When the Li-Ga pair (LiAl–GaAl) in aluminum nitride (charge -2) is calculated with DFT (r2SCAN), the Bader charge on a single N atom at 1.2 Å from the defect centre is -2.13 e, the Bader charge on a single N atom at 2.1 Å from the defect centre is -2.22 e, the average Bader charge of 2 N atoms 2.6 Å from the defect center is -2.37 e, the average Bader charge of 4 Al atoms 2.7 Å from the defect center is 2.41 e, the average Bader charge of 2 N atoms 3.1 Å from the defect center is -2.23 e and the Bader charge on a single N atom at 3.4 Å from the defect centre is -2.37 e.